formula & symmetry & functional & remark & ΔH_mix relative to La4RuZn3 (I4/mmm) and La4IrZn3 (I4/mmm) [meV/atom] \\
\hline
La8IrRuZn6 & Cmmm & BLYP & doubtful: it includes the strain energy of another functional's geometry & -0.682 \\